First-principles data

When the (111) surface plane of cubic Ba₂CaTeO₆ (Fm3̄m) is calculated with r2SCAN, the surface energy is 1.22 J/m².
We ran r2SCAN+rVV10 on monoclinic Nb₃Te₄Se₂ (C2/m) and found that its energy of formation is -0.69 eV per atom.